Simulation summary

crystal & space group & method & u$_{rms}$ of Cu along c at 298 K [angstrom] & root-mean-square displacement of copper perpendicular to the c axis at 298 K [angstrom] & u$_{rms}$ of Ag along c at 298 K [angstrom] & root-mean-square displacement of silver perpendicular to the c axis at 298 K [angstrom] \\
\hline
AgCu$_{7}$ & #123 & DFT (r2SCAN) & 0.086 & 0.085 & 0.080 & 0.079 \\